Calculated properties

AuCdAlTe3 (Cm) by DFT (r2SCAN) => atomic volume 32 A^3/atom